r2SCAN gives the (-131) twin plane in monoclinic HfO2 a shortest Hf-Hf distance of 3.20 Å, a shortest Hf-O distance of 1.99 Å and a shortest O-O distance of 2.45 Å.
r2SCAN gives the (20-23)[1-210] symmetric tilt grain boundary in hcp Hf a shortest Hf-Hf distance of 2.78 Å.